| Formula | Symmetry | Functional | Remark | Formation enthalpy [eV/atom] | experiment |
|---|---|---|---|---|---|
| CuIn2PS2 | I-4m2 | WC | - | -0.4 | - |
| Ge2NbSc2Ti | P-4m2 | BEEF-vdW | doubtful: it includes the strain energy of another functional's geometry | -0.7 | - |
| HfRuNiAl | F-43m | r2SCAN | - | -0.7 | - |
| Ba2AuAs | R-3m | PBEsol | - | -0.8 | - |
| AuLaZn | P-6m2 | WC | - | -0.6 | - |
| Ru2Ir2Co | Immm | rMS-RPBEl | doubtful: it includes the strain energy of another functional's geometry | 0.0 | - |
| BaScAgTeSe2 | Cmc21 | SG4 | - | -1.3 | - |
| AgGeSb | P6_3mc | PBEsol | - | 0.2 | - |
| ordered Al0.25In0.75Se2 | Cm | PBEsol+D3(BJ) | doubtful: it includes the strain energy of another functional's geometry | -0.4 | - |
| Ca2IO6Tl | R3 | AM05 | - | -1.6 | - |
| CaZn2 | Imma | MACE-MPA-0 (machine-learned potential) | - | -0.3 | formation enthalpy -22.5 kcal/mol (298 K) |
| Pt2SSe5W | P3m1 | HSE06 | doubtful: it includes the strain energy of another functional's geometry | -0.4 | - |
| AuCs3O | P6_3/mmc | PBEsol | - | -0.7 | - |
| GaIn2PSb2 | P-4m2 | PBEsol | - | -0.1 | - |
| BaSiSe3 | C2/m | PBEsol | - | -1.1 | - |
| Ag2In2Te3Se | C2 | HSE06 | - | -0.4 | - |